DFT results

compound, system, theory, remark, spread (standard deviation) of initial-state 2p core-level shifts among silicon atoms [eV]
HfO2/nitrided SiO2 on Si(001), mean line of the regular Si atoms inside the amorphous SiO2 on the channel's lower face in a stack, PBEsol on HSE06 geometries, one small model of the interface; the frozen core made Si's shifts 12% too large in test molecules, 0.35